Ca3RhC4 (C2/m)
functional: DFT (PBEsol)
energy of formation: -0.17 eV/atom

Ag6TeS6 (R-3m)
functional: DFT (r2SCAN)
energy of formation: -0.04 eV/atom